DFT results

A neutral Ga(Pd) center in tetragonal Ga6PdBa [P4/mmm] (32-atom simulation cell) was studied in HSE06 hybrid DFT, where its DOS within ~0.4 eV of E_F equals 0.233 states/eV per atom.

Within r2SCAN meta-GGA, a neutral Nb(i) center in monoclinic Nb3CaO8 [Cm] (pure-element reservoirs, 36-atom supercell) is found to have a formation energy E_f of 1.65 eV.

A (100) surface slab of Al2Zn2Ca (ca. 8 Å thick, outermost aluminum exchanged for germanium) was studied in r2SCAN meta-GGA, where its WF equals 3.91 eV.

The (110) facet of cubic Li2NaSb [Fm-3m] (21.5-Å-thick slab) was studied in HSE06 hybrid DFT, where its calculated E_g (direct) equals 1.385 eV.

Within SOGGA, the (100) facet of orthorhombic Al4Np [Imma] (6.6-Å-thick slab) (remark: not the ground state; doubtful: it includes the strain energy of another functional's geometry) is found to have a γ_surf of 1.68 J m⁻².

A Re(Si) center (site 2 of 2) in coesite (SiO2) (1 out of 8) was studied in HSE06 hybrid DFT (remark: doubtful), where its largest single-site spin moment (m_max) equals 0.524 μ_B.

Within DFT (PBEsol), a neutral Si(Nb) center in monoclinic TiSiNbGe3 [C2] (pure-element reservoirs, 36-atom supercell) is found to have a formation energy E_f of 3.85 eV.

The (010) facet of orthorhombic Al6Co5Fe [Cmmm] (6.0-Å-thick slab) was studied in PBEsol+SOC (remark: doubtful: it includes the strain energy of another functional's geometry), where its γ_surf equals 2.56 J m⁻².